WMoTe4, sheet, +2% biaxial strain in its plane / r²SCAN / effective mass of electrons 0.35 m_e
In3GaSe4 [#156], +2% strain applied along the [11-20] axis / PBE+D3 (remark: doubtful: the gap is so narrow that the bands may be inverted) / effective mass of electrons 0.06 m_e
Sc5In2N7 [#12], C2/m atomic arrangement with 38% mixed pairs / RPBE / effective mass of electrons 0.48 m_e
SnSSe [C2/m] / rev-vdW-DF2 (remark: doubtful) / effective mass of electrons 0.32 m_e
Zr3Si5C8 [#156], [0001] axis strained by +2%, remaining dimensions unchanged / GGA-PBE / effective mass of electrons 0.85 m_e
Mg6S3SeTe2 [#156] / GGA-PBE / effective mass of electrons 0.23 m_e
Al5BN6 [#146], +1% equibiaxial strain in (0001), other strain components zero / GGA-PBEsol / effective mass of electrons 0.34 m_e
KZnLuH6 [P3m1] / r²SCAN (remark: doubtful: it relaxed to a cell whose proportions differ from the given one's by over 8%) / effective mass of electrons 0.50 m_e